NiZrGe2Si2 [#5] by GGA-PBE -> volume 16.1 Å³ per atom
Cr2PAs [#31], +3% uniaxial deformation along [010] by GGA-PBE (remark: doubtful) -> density of states within about 0.2 eV of the Fermi level 0.903 states/eV per atom, energy relative to the unstrained cell 5.611 meV/atom
Cu3Te2 [#99] by GGA-PBEsol -> lattice constant a 3.994 Å, lattice constant c 5.904 Å, density 7.862 g/cm³, mean distance to the nearest neighbour 2.603 Å, shortest distance from Cu to its first shell of neighbours 2.583 Å, longest distance from Cu to its first shell of neighbours 2.829 Å
Al2CuAg [#187], biaxial ε∥ = -0.5%, (0001) plane by PET-MAD-S 1.6 (machine-learned potential) -> volume 14.9 Å³ per atom
CsCl-type GaIr by PW91 (remark: doubtful: differences from other cells or methods may come from unequal k-meshes, smearings or other settings) -> bulk modulus 223 GPa
cubic ZrO2 by r2SCAN+rVV10 -> hole mass (harmonic mean over directions) 0.705 m_e, shear modulus (Hill average) 116.4 GPa, Young's modulus (Hill average) 304.1 GPa, elastic constant C11 561.5 GPa, elastic constant C12 112.2 GPa; vs lab value: Young's modulus = 200 GPa (cubic, ceramic, 293 K), C11 = 410 GPa (cubic, single crystal), C12 = 110 GPa (cubic, single crystal); ZrO2 (monoclinic, P21/c): shear modulus = 97 GPa (polycrystal, extrapolated to zero porosity)
VWC2 [#25] by PET-MAD-S 1.6 (machine-learned potential) -> bulk modulus 276 GPa
TiSi2O6 [C2], -1.6% biaxial strain in the (001) plane by GGA-PBEsol -> lattice constant a 9.253 Å, lattice constant b 4.886 Å, lattice constant c 5.692 Å, density 2.582 g/cm³, mean distance to the nearest neighbour 1.646 Å, shortest distance from Si to its first shell of neighbours 1.624 Å
TiO2 [P42/mnm], on the lattice of SnO2 by GGA-PBEsol -> calculated band gap 1.50 eV; vs lab value: unstrained TiO2 (rutile, P42/mnm): band gap = 3.0 eV (direct)
MgGeN2 [#156], under an applied pressure of 2 GPa by WC -> volume 11.9 Å³ per atom
W2CsN6 [#227] by PET-MAD-S 1.6 (machine-learned potential) -> shear modulus (Hill average) 18.44 GPa, Young's modulus (Hill average) 51.98 GPa, elastic constant C11 110.2 GPa, elastic constant C12 88.89 GPa, elastic constant C44 26.64 GPa
InY3N4 [#65] by GW (G₀W₀@PBEsol) -> calculated band gap 1.46 eV
TiAl2NbCo8 [R3m] by LDA -> magnetic moment 0.32 μB per atom
2H-WSe2 [#194], biaxial ε∥ = +2.4%, (0001) plane by HSE06@PBE -> calculated band gap 1.24 eV; vs lab value: unstrained WSe2 (layer-type, P63/mmc): band gap = 1.2 eV
Co3GeSnS2 [#166] by GGA-PBEsol -> lattice constant a 5.115 Å, lattice constant c 12.97 Å, density 7.325 g/cm³, mean distance to the nearest neighbour 2.269 Å, shortest distance from Co to its first shell of neighbours 2.142 Å, longest distance from Co to its first shell of neighbours 2.142 Å
Zn4SiGe3N8 [P1], -2.4% uniaxial strain along [010] by r²SCAN -> lattice constant a 5.436 Å, lattice constant b 5.303 Å, lattice constant c 6.389 Å, density 5.588 g/cm³, mean distance to the nearest neighbour 1.851 Å, shortest distance from Si to its first shell of neighbours 1.743 Å
GaAl3Sb4 [#215] by HSE06@PBE -> calculated smallest direct gap 1.279 eV
PbZn2Sb [#6] by GGA-PBE -> volume 23.3 Å³ per atom
NbO2 [#12] by r²SCAN -> shortest distance from Nb to another atom 1.778 Å
Pb2ScNbO6 [P4/mmm] by GGA-PBE (remark: doubtful) -> hole mass (harmonic mean over directions) 0.495 m_e
GaInO3 [#194] by GGA-PBE -> calculated band gap 1.33 eV; vs lab value: GaInO3 (β-Ga2O3 type, C2/m): band gap = 3.3 eV (approximate)
FeTe, 2D sheet, cell parameters taken from FeSe by WC (remark: doubtful) -> density of states within about 0.2 eV of the Fermi level 0.587 states/eV per atom, spin polarisation near the Fermi level 10.37 %
Hf2TiNbO8 [Cm] by PW91 -> formation energy -3.18 eV per atom
HfCaAs2 [#166] by GGA-PBEsol -> calculated band gap 0.00 eV